| Crystal | Symmetry | Functional | Result |
|---|---|---|---|
| C₁₀H₁₇ON | P1, no. 1 | r²SCAN+rVV10 | number of electrons in occupied 2p states per C atom 3.0; occupied C 2p band centre relative to the VBM -3.97 eV; number of electrons in occupied 1s states per H atom 0.7; occupied H 1s band centre relative to the VBM -4.47 eV; number of electrons in occupied 2p states per O atom 4.8; occupied O 2p band centre relative to the VBM -2.80 eV |
| Pd7As2Te | I4/mmm | DFT (r2SCAN) | number of electrons in occupied 5s states per Te atom 1.8; band center ε_5s − E_F of occupied Te states -12.10 eV; number of electrons in occupied 5p states per Te atom 4.0; band center ε_5p − E_F of occupied Te states -4.82 eV |
| Ca₃EuN₂I₂ | Pm, no. 6 | DFT (r2SCAN) | number of electrons in occupied 5p states per I atom 5.5; occupied I 5p band centre relative to the VBM -5.10 eV |
| PbLu₂Se₄ | Pnma, no. 62 | r²SCAN+rVV10 | number of electrons in occupied 6s states per Pb atom 2.0; occupied Pb 6s band centre relative to the VBM -7.18 eV; number of electrons in occupied 6p states per Pb atom 1.5; number of electrons in occupied 5d states per Lu atom 1.9; number of electrons in occupied 4f states per Lu atom 14; occupied Lu 4f band centre relative to the VBM -4.31 eV |
| C10H7NS | P-1 | r²SCAN+rVV10 | number of electrons in occupied 3p states per S atom 3.8; occupied S 3p band centre relative to the VBM -3.43 eV |
| K₃Am(PO₄)₂ | P2₁/m, no. 11 | DFT (r2SCAN) | number of electrons in occupied 3p states per K atom 6.0; occupied K 3p band centre relative to the VBM -13.11 eV; number of electrons in occupied 6d states per Am atom 1.1; occupied Am 6d band centre relative to the VBM -4.97 eV; number of electrons in occupied 5f states per Am atom 6.2; occupied Am 5f band centre relative to the VBM -0.69 eV |
| Na2Si2Se5 | Cmcm | r²SCAN+rVV10 | number of electrons in occupied 3p states per Si atom 2.3; number of electrons in occupied 4p states per Se atom 4.6; occupied Se 4p band centre relative to the VBM -1.92 eV |
| Ag₃Mg₂P₅O₁₆ | P2/c, no. 13 | DFT (r2SCAN) | number of electrons in occupied 4d states per Ag atom 9.9; occupied Ag 4d band centre relative to the VBM -1.17 eV; number of electrons in occupied 3p states per P atom 1.1; occupied P 3p band centre relative to the VBM -6.39 eV; number of electrons in occupied 2p states per O atom 5.0; occupied O 2p band centre relative to the VBM -4.03 eV |
| Sc₂NiGeSi | C2/m, no. 12 | DFT (r2SCAN) | number of electrons in occupied 3d states per Sc atom 1.9; band center ε_3d − E_F of occupied Sc states -2.04 eV; number of electrons in occupied 3d states per Ni atom 8.9; band center ε_3d − E_F of occupied Ni states -2.33 eV; number of electrons in occupied 4s states per Ge atom 1.4; band center ε_4s − E_F of occupied Ge states -9.04 eV |
| V₄Cr₂Si₃C₃ | C2/c, no. 15 | DFT (r2SCAN) | number of electrons in occupied 2p states per C atom 3.2; band center ε_2p − E_F of occupied C states -4.83 eV |
| Y₃RhB₇ | Cmcm, no. 63 | DFT (r2SCAN) | number of electrons in occupied 4d states per Y atom 2.0; band center ε_4d − E_F of occupied Y states -3.32 eV; number of electrons in occupied 4d states per Rh atom 7.9; band center ε_4d − E_F of occupied Rh states -4.29 eV; number of electrons in occupied 2p states per B atom 2.4; band center ε_2p − E_F of occupied B states -4.25 eV |
| Y6Bi5Te | C2/m | r²SCAN+rVV10 | number of electrons in occupied 4d states per Y atom 2.0; number of electrons in occupied 6s states per Bi atom 1.6; band center ε_6s − E_F of occupied Bi states -11.28 eV; number of electrons in occupied 6p states per Bi atom 3.9; band center ε_6p − E_F of occupied Bi states -2.74 eV; number of electrons in occupied 5s states per Te atom 1.7 |